{"formula": "homogeneous gas reaction in which HfH₂I₂ and AlH₃ swap ligands to yield HfH₃I and AlH₂I", "xc": "ωB97X-D3(BJ)", "S(products) − S(reactants) at 298 K and 1 bar [J/(mol K)]": 13.2, "ΔZPE_rxn [kJ mol⁻¹]": 0.7}
{"formula": "one H sitting in an O vacancy of amorphous In-Ti oxide having In:Ti = 5:1", "xc": "HSE06", "remark": "a learned potential made the glass; not checked against measurements; in r2SCAN it would probably ionise first at some sites", "σ_sites of the minimum single-hop barrier for H moving from a metal to a hydroxyl, q = +1 [eV]": 0.46, "std. dev. of the lowest single-hop energy barrier over sites, H migration among metal sites, charge state +1 [eV]": 0.71}
{"formula": "interstitial O near the interface of amorphous Al2O3 on bixbyite In2O3(001)", "case": "2.7 Å into the amorphous Al2O3 from interface 2, bonded to 1 Al + 1 In + 1 O at charge +2, bonded to 2 Al + 2 In at charge -2", "xc": "HSE06", "remark": "one site in one model; shallow levels aren't counted; its depth differs with its charge", "ground-state defect charge q for εF at the valence-band maximum of In₂O₃ (bixbyite) [e]": 2, "q_stable (EF = E_CBM of bixbyite In₂O₃) [e]": 0.00}
{"formula": "quartz (SiO₂)", "sg": "P3₂21", "case": "Mg at the Si position adjacent to a H interstitial, ground-state configuration in each charge state", "xc": "DD-r2SCAN", "remark": "not checked against measurements", "relaxation volume (charge state -1, electron reservoir at the VBM) [Å³]": 18.8, "trace of the relaxation volume tensor for q = -1, EF at the CBM [Å³]": -1.9, "gradient of formation energy against tensile biaxial strain, (001) plane, charge -1, p-type limit (EF at VBM) [meV/%]": -112, "minimum ∂E_form/∂ε over orientations, uniaxial tension along [100] with lateral relaxation, charge state -1, Fermi level at Ev [meV/%]": -75, "max ∂E_form/∂ε for [100] uniaxial stress, tension positive, maximum taken over orientations, charge state q = -1, εF = VBM [meV/%]": -2}
{"formula": "intermetallic Ni₂Al₃", "sg": "P3̄m1", "case": "vacancy-assisted Li migration, replacing aluminum, with an aluminum-site vacancy as its partner", "xc": "optB86b-vdW on r2SCAN geometries", "remark": "the same calculation in r2SCAN missed its lab check; an upper bound", "diffusion activation energy at constant vacancy concentration [eV]": 0.64}
{"formula": "HfB₂ (hafnium boride)", "sg": "P6/mmm", "case": "Ni at the B position, chemical-potential range limited by precipitation of the pure elements or by vacancies forming spontaneously, without other compounds as competing phases", "xc": "optB86b-vdW on r2SCAN geometries", "remark": "not checked against measurements; may not be converged with the cell's size", "heat of solution of bulk nickel at the Hf-rich limit [eV]": 0.33, "heat of solution of bulk nickel at the B-rich limit [eV]": 1.89}
{"formula": "organosilicate glass (SiCOH) with CH2 as a quarter of its bridges (modelled as Si32C16O48H32)", "case": "reaction Si-O + CH3OH → Si-OCH3 + H-O of one molecule with one Si-O bond, at one 1.62 Å bond picked as typical, with the attacked Si bonded to 4 O, and the leaving O to 2 Si at an angle of 128° to the bond", "xc": "r2SCAN+rVV10", "remark": "the glass is a bond-switching model; rough, as the saddle's unstable mode wasn't resolved", "ΔZPE‡ relative to the separated gas molecule and glass host [eV]": 0.06}
{"formula": "gaseous SbFCl2", "case": "name: dichlorofluoroantimony", "xc": "binary-encounter-Bethe (BEB) theory on G0W0 levels//ωB97X-D3(BJ)", "remark": "not checked against measurements", "total ionization cross section at an incident electron energy of 100 eV [Å²]": 11.2, "total ionization cross section at an incident electron energy of 200 eV [Å²]": 8.88, "total ionization cross section at an incident electron energy of 500 eV [Å²]": 5.19, "total ionization cross section at an incident electron energy of 1000 eV [Å²]": 3.14}
{"formula": "aqueous PAA + HF oxidation of the Si–Ge bond of Si(GeH₃)₂(OH)–GeH₃, a SiGe cluster model", "case": "multi-step oxidation pathway, 3 extra explicit waters, 1 mol L⁻¹ pre-associated etchant", "xc": "r2SCAN-D4/SMD//B3LYP-D4", "remark": "this method missed its lab check", "Gibbs free energy of the reactant complex relative to the separated reactants at 25 °C [kJ mol⁻¹]": 14.9, "G(TS1) − G(separated reactants) for Si–O bond formation with H transfer at 25 °C [kJ mol⁻¹]": 65.5, "Gibbs energy of the addition intermediate at 25 °C measured from the isolated reactants [kJ mol⁻¹]": 54.8, "ΔG_TS2 relative to the separated reactants, concerted Ge-O formation, Si-Ge and O-O scission and 2 H transfers, 25 °C [kJ mol⁻¹]": 45.4, "ΔG of the product complex vs. separated reactants (25 °C) [kJ mol⁻¹]": -419.9}
{"formula": "non-crystalline Ga-Zn oxide of metal composition Ga:Zn = 1:1", "case": "O atom (bonded to 4 Zn; 3.06 Å from the defect) at interstitial H (charge +1; as a hydroxyl; nearest metals Zn at 2.2 Å, Ga at 2.3 Å, Zn at 2.4 Å, Zn at 2.6 Å and Ga at 2.6 Å)", "xc": "r2SCAN", "remark": "not checked against measurements; a learned potential made the glass; without the cell's charged background, about 0.2 eV higher per unit of positive charge; with the core hole its sign may differ", "initial-state contribution to the O 1s binding energy shift from the average over O atoms in the defect-free film [eV]": 0.69, "O 1s BE shift (initial state only, same atom, defective minus pristine) [eV]": 0.27}
{"formula": "monoclinic ZrO2", "sg": "P21/c", "case": "Cl on O's site next to Sr on Zr's site, charge +4, at a 3-fold site of O, C1 symmetry, atom: the defect's Cl, with 2 O, 3 Zr and 1 Sr as neighbours", "xc": "HSE06 at r2SCAN's lattice", "highest local vibrational mode (LVM) frequency with only this atom allowed to move [cm⁻¹]": 510}
{"formula": "Ir", "sg": "Fm3̄m", "case": "brittle cleavage along a (111) sheet of Bi solutes occupying Ir lattice sites, bismuth sheet concentration 3.91/nm², equivalent to 1 in every 4 primitive planar cells, neutral supercell, split at an interlayer distance of 2.22 Å and then relaxed, Bi on the exposed face", "xc": "r2SCAN", "vacuum work function (of the face with Bi) [eV]": 4.16}
{"formula": "NiSi (nickel silicide)", "sg": "Pnma", "case": "Ga_Si–O_Ni pair with O off-center, MnP prototype, 96-site cell, pair distance d = 3.63 Å vs 4.09 Å between their ideal sites, no host neighbors in common, O 3-fold coordinated by Si", "xc": "r2SCAN", "remark": "not checked against measurements; may include binding to the vacancy beside O", "binding energy (positive for attraction) [eV]": -0.009}
{"formula": "H at an interstitial site in amorphous In-W oxide (In:W = 14:1 at. ratio)", "xc": "HSE06 (relaxed in HSE06)", "remark": "a learned potential made the glass; not checked against measurements; in r2SCAN it would probably ionise first at most sites", "std. dev. of the lowest single-hop energy barrier over sites, H migration among metal sites, charge state -1 [eV]": 0.38}
{"formula": "extra Ag atom in OSG (SiCOH) in which one quarter of the bridges are CH₂", "case": "charge state q = 0, arithmetic mean over cells", "xc": "r2SCAN", "remark": "the glass is a bond-switching model", "Bader charge of Ag in the initial state of the migration [e]": 0.07, "total magnetic moment in the initial state of migration [μ_B]": 1, "shortest interatomic distance to Ag in the initial state of migration [angstrom]": 2.77, "strain energy of the glass in the initial state of migration [eV]": 0.01}
{"formula": "H adsorbed on Mo(111)", "case": "least strongly bound atom of the H adlayer (9.7 nm⁻², 5 per cell), lowest-energy site, other adatoms remaining on the surface", "xc": "rev-vdW-DF2", "largest H-induced displacement of a host atom (all H atoms in the cell combined) [angstrom]": 0.10, "host-lattice strain energy per cell due to all H atoms [eV]": 0.30}
{"formula": "substitutional Pd on the W site in amorphous Ni₅₅W₄₅", "case": "averaged over sites", "xc": "r2SCAN", "remark": "a learned potential made the glass", "Bader charge of Pd [e]": -0.63, "volume of the Bader basin of Pd [Å³]": 16.1, "magnetic moment of Pd [μ_B]": 0, "separation of the palladium atom from its closest neighbor [angstrom]": 2.55}
{"formula": "amorphous In-Ga-Zn oxide (In:Ga:Zn = 2:1:3)", "case": "O atom (bonded to 4 Zn at 1.98 to 2.10 Å), defect-free, quenched sample 4", "xc": "HSE06 on r2SCAN geometries", "remark": "such values missed their lab check; a learned potential made the glass", "nuclear quadrupole coupling constant C_Q of ¹⁷O [MHz]": -3.37}
{"formula": "net reaction WCl₅(g) + 5SiH(CH₃)₃(g) = W(s) + 5SiCl(CH₃)₃(g) + (5/2)H₂(g)", "xc": "optB88-vdW//rev-vdW-DF2", "remark": "this method missed its lab check, putting depositions too far uphill", "electronic energy change of the reaction, ΔE [eV]": -4.21, "free energy of reaction, ΔGr, at 200 °C and a partial pressure of 1 bar for each gas [eV]": -4.87, "free energy of reaction, ΔGr, at 300 °C and a partial pressure of 1 bar for each gas [eV]": -4.98, "free energy of reaction, ΔGr, at 400 °C and a partial pressure of 1 bar for each gas [eV]": -5.11}
{"formula": "gaseous GeMe2I2", "case": "name: diiododimethylgermane", "xc": "G0W0@ωB97X-D3(BJ)//ωB97X-D3(BJ)", "vertical ionization energy from occupied level 1 (counted from the HOMO, degenerate levels as one) [eV]": 9.4, "vertical ionization energy from occupied level 2 (counted from the HOMO, degenerate levels as one) [eV]": 9.7, "vertical ionization energy from occupied level 3 (counted from the HOMO, degenerate levels as one) [eV]": 9.8, "vertical ionization energy from occupied level 4 (counted from the HOMO, degenerate levels as one) [eV]": 11.2, "vertical ionization energy from occupied level 5 (counted from the HOMO, degenerate levels as one) [eV]": 11.5, "vertical ionization energy from occupied level 6 (counted from the HOMO, degenerate levels as one) [eV]": 11.9}
{"formula": "transition structure for formation of GaH₃ and SiH₃CH₂CH₃ via gas-phase ligand exchange of GaH₂(C₂H₅) with SiH₄", "case": "singlet PES", "xc": "ωB97X-D3(BJ)", "length of the breaking Ga–C bond [angstrom]": 2.15, "breaking-bond Ga-C MBO": 0.52, "length of the breaking Si–H bond [angstrom]": 1.73, "breaking-bond Si-H MBO": 0.41, "incipient Ga–H bond distance [angstrom]": 1.66, "Mayer bond order of the forming Ga-H bond": 0.49}
{"formula": "cubic Y₂O₃", "case": "F at the O position adjacent to Ge at the Y position, ground-state configuration in each charge state", "xc": "r2SCAN", "remark": "not checked against measurements", "lowest principal value of the elastic dipole tensor for q = +2, EF = E_VBM (positive = expansive) [eV]": -9.9, "median eigenvalue of Pij for q = +2 and EF = Ev (positive = lattice expansion) [eV]": -9.4, "highest elastic dipole principal value for the defect with charge +2, Fermi level at the top of the valence band (expansion positive) [eV]": -5.9}
{"formula": "4H-SiC", "sg": "P6₃mc", "case": "Ni interstitial, 4H, defect charge +1, N_unpaired = 1", "xc": "PBEsol", "remark": "rough, as its electronic state depends on the k-points; sensitive to a small gap between the defect's levels", "on-site force constant of Ni along the softest direction [eV/Å²]": 10.8, "intermediate principal value of the onsite force-constant tensor Φii of the nickel atom [eV/Å²]": 11.4, "Ni self-force constant along the stiffest principal axis [eV/Å²]": 19.5}
{"formula": "InSb (F-43m) with Si replacing 3.12% of the In atoms (4.5×10²⁰ cm⁻³)", "case": "neutral dopant repeated periodically, cell clamped at the dopant-free r2SCAN+rVV10 lattice, SO coupling ignored", "xc": "HSE06 on r2SCAN geometries", "remark": "this method missed its lab check; the sampled k-points may miss some valleys", "blue shift of the absorption edge of the undoped host at the same electron concentration in jellium [eV]": 1.028, "m*e,opt of the undoped host at matched carrier density with jellium compensation [m_0]": 0.176, "unscreened ħω_p (undoped host, same electron count, jellium background) [eV]": 1.88}